triclinic Li₆Pd₂O₇ (lithium palladium oxide) (space group P1̄) by DFT (r2SCAN) → average atomic basin volume of lithium from Bader analysis 3.1 Å^3, average atomic basin volume of palladium from Bader analysis 10.7 Å^3, average atomic basin volume of oxygen from Bader analysis 14.4 Å^3
monoclinic FeCuZn₃ intermetallic (space group P2₁/m) by DFT (r2SCAN) → average atomic basin volume of iron from Bader analysis 12.5 Å^3, average atomic basin volume of copper from Bader analysis 13.1 Å^3, average atomic basin volume of zinc from Bader analysis 12.9 Å^3
triclinic C₉H₁₂Br₂CuN₄O₃ (space group P1̄) by r2SCAN+rVV10 → average atomic basin volume of copper from Bader analysis 11.2 Å^3, average atomic basin volume of carbon from Bader analysis 8.1 Å^3, average atomic basin volume of oxygen from Bader analysis 15.1 Å^3, average atomic basin volume of nitrogen from Bader analysis 13.0 Å^3, average atomic basin volume of hydrogen from Bader analysis 4.6 Å^3, average atomic basin volume of bromine from Bader analysis 39.9 Å^3
orthorhombic Ba₃Pt₂Bi₃ intermetallic (space group Cmcm) by r2SCAN+rVV10 → average atomic basin volume of barium from Bader analysis 28.5 Å^3, average atomic basin volume of platinum from Bader analysis 29.8 Å^3, average atomic basin volume of bismuth from Bader analysis 34.5 Å^3
orthorhombic Ti₂RuPt₅ intermetallic (space group Pbam) by DFT (r2SCAN) → average atomic basin volume of titanium from Bader analysis 8.8 Å^3, average atomic basin volume of ruthenium from Bader analysis 14.8 Å^3, average atomic basin volume of platinum from Bader analysis 17.2 Å^3
hexagonal Ni₂TiGe (nickel titanium germanide) (space group P6₃/mmc) by DFT (r2SCAN) → average atomic basin volume of nickel from Bader analysis 13.2 Å^3, average atomic basin volume of titanium from Bader analysis 9.9 Å^3, average atomic basin volume of germanium from Bader analysis 15.4 Å^3
ZnNi3(P2O7)2 (space group P21/c) by r2SCAN+U → average atomic basin volume of zinc from Bader analysis 10.4 Å^3, average atomic basin volume of nickel from Bader analysis 8.9 Å^3, average atomic basin volume of phosphorus from Bader analysis 2.8 Å^3, average atomic basin volume of oxygen from Bader analysis 12.9 Å^3
tetragonal Y₂Rh₄GaSi₃ (yttrium rhodium gallium silicide) (space group P4̄m2) by DFT (r2SCAN) → average atomic basin volume of yttrium from Bader analysis 14.7 Å^3, average atomic basin volume of rhodium from Bader analysis 20.7 Å^3, average atomic basin volume of gallium from Bader analysis 13.7 Å^3, average atomic basin volume of silicon from Bader analysis 13.6 Å^3
monoclinic Sn₂VI₆ (tin vanadium iodide) (space group C2/m) by r2SCAN+U+rVV10 → average atomic basin volume of tin from Bader analysis 24.8 Å^3, average atomic basin volume of vanadium from Bader analysis 14.0 Å^3, average atomic basin volume of iodine from Bader analysis 46.6 Å^3
rhombohedral TlSmSe₂ (thallium samarium selenide) (space group R3̄m) by r2SCAN+rVV10 → average atomic basin volume of thallium from Bader analysis 30.9 Å^3, average atomic basin volume of samarium from Bader analysis 18.7 Å^3, average atomic basin volume of selenium from Bader analysis 34.4 Å^3
orthorhombic SrEuAl₃O₇ (strontium europium aluminum oxide) (space group Cmm2) by DFT (r2SCAN) → average atomic basin volume of strontium from Bader analysis 16.9 Å^3, average atomic basin volume of europium from Bader analysis 15.7 Å^3, average atomic basin volume of aluminum from Bader analysis 3.5 Å^3, average atomic basin volume of oxygen from Bader analysis 16.4 Å^3
monoclinic La₃CoAl intermetallic (space group C2/m) by DFT (r2SCAN) → average atomic basin volume of lanthanum from Bader analysis 27.7 Å^3, average atomic basin volume of cobalt from Bader analysis 22.5 Å^3, average atomic basin volume of aluminum from Bader analysis 32.2 Å^3
Tl2Sn2Si2O7 (space group P-3m1) by DFT (r2SCAN) → average atomic basin volume of thallium from Bader analysis 27.1 Å^3, average atomic basin volume of tin from Bader analysis 23.6 Å^3, average atomic basin volume of silicon from Bader analysis 2.8 Å^3, average atomic basin volume of oxygen from Bader analysis 15.7 Å^3
Eu(SH)Br (space group P63mc) by r2SCAN+rVV10 → average atomic basin volume of europium from Bader analysis 21.6 Å^3, average atomic basin volume of hydrogen from Bader analysis 6.6 Å^3, average atomic basin volume of sulfur from Bader analysis 33.1 Å^3, average atomic basin volume of bromine from Bader analysis 41.0 Å^3
rhombohedral ScGaCr₂O₆ (scandium gallium chromium oxide) (space group R3) by r2SCAN+U → average atomic basin volume of scandium from Bader analysis 8.3 Å^3, average atomic basin volume of gallium from Bader analysis 7.3 Å^3, average atomic basin volume of chromium from Bader analysis 7.8 Å^3, average atomic basin volume of oxygen from Bader analysis 11.8 Å^3
Nb6Mo5Cu (space group Immm) by DFT (r2SCAN) → average atomic basin volume of niobium from Bader analysis 15.1 Å^3, average atomic basin volume of molybdenum from Bader analysis 18.3 Å^3, average atomic basin volume of copper from Bader analysis 15.1 Å^3
trigonal Ag₂FeAlO₄ (silver iron aluminum oxide) (space group P3̄m1) by r2SCAN+U → average atomic basin volume of silver from Bader analysis 17.4 Å^3, average atomic basin volume of iron from Bader analysis 7.3 Å^3, average atomic basin volume of aluminum from Bader analysis 3.4 Å^3, average atomic basin volume of oxygen from Bader analysis 12.1 Å^3
tetragonal Sr₂PdIn₂Sn₄ intermetallic (space group I4/mmm) by DFT (r2SCAN) → average atomic basin volume of strontium from Bader analysis 20.4 Å^3, average atomic basin volume of palladium from Bader analysis 22.1 Å^3, average atomic basin volume of indium from Bader analysis 27.4 Å^3, average atomic basin volume of tin from Bader analysis 31.9 Å^3
cubic Pd₂AuSb (palladium gold antimonide) (space group Fm3̄m) by DFT (r2SCAN) → average atomic basin volume of palladium from Bader analysis 16.2 Å^3, average atomic basin volume of gold from Bader analysis 18.4 Å^3, average atomic basin volume of antimony from Bader analysis 18.4 Å^3
hexagonal InZr₄C₂S (space group P6̄m2) by DFT (r2SCAN) → average atomic basin volume of zirconium from Bader analysis 13.7 Å^3, average atomic basin volume of indium from Bader analysis 29.6 Å^3, average atomic basin volume of carbon from Bader analysis 15.1 Å^3, average atomic basin volume of sulfur from Bader analysis 21.2 Å^3
orthorhombic ZrCoZn₂ intermetallic (space group Cmcm) by DFT (r2SCAN) → average atomic basin volume of zirconium from Bader analysis 15.0 Å^3, average atomic basin volume of cobalt from Bader analysis 15.2 Å^3, average atomic basin volume of zinc from Bader analysis 15.1 Å^3
monoclinic Na₃VAsO₇C (space group P2₁/m) by r2SCAN+U → average atomic basin volume of sodium from Bader analysis 8.6 Å^3, average atomic basin volume of vanadium from Bader analysis 10.8 Å^3, average atomic basin volume of carbon from Bader analysis 3.6 Å^3, average atomic basin volume of arsenic from Bader analysis 7.8 Å^3, average atomic basin volume of oxygen from Bader analysis 16.1 Å^3
NaLi2BO3 (space group P21/c) by DFT (r2SCAN) → average atomic basin volume of sodium from Bader analysis 8.4 Å^3, average atomic basin volume of lithium from Bader analysis 2.9 Å^3, average atomic basin volume of boron from Bader analysis 1.7 Å^3, average atomic basin volume of oxygen from Bader analysis 17.2 Å^3
HfZr5Pd6 (space group C2/m) by DFT (r2SCAN) → average atomic basin volume of hafnium from Bader analysis 13.0 Å^3, average atomic basin volume of zirconium from Bader analysis 15.2 Å^3, average atomic basin volume of palladium from Bader analysis 22.2 Å^3